formula & system & theory & remark & imaginary frequency (rest of the glass fixed) [cm⁻¹] & r(Si_attacked–C_leaving) [angstrom] & separation between the Si under attack and the incoming molecule's Br [angstrom] & internuclear distance r from the transferred H to the Br of the attacking molecule [angstrom] & d(C_leaving–H_transferred) [angstrom] \\
\hline
hydrogenated amorphous silicon carbide (a-SiC:H, 42 at.% H, Si40C44H60 cell) & reaction Si-CH3 + HBr → Si-Br + CH4 of one molecule with one Si-CH3 bond, at one 1.89 Å bond picked for a low product, with the attacked Si bonded to 4 C, and the leaving C to 3 H and 1 Si at angles of 104°, 109° and 122° to the bond, at the transition state & r2SCAN+rVV10 & the glass is a bond-switching model; the highest of 2 saddles; a higher saddle may lie on the way & 605 & 2.12 & 3.81 & 1.83 & 1.28 \\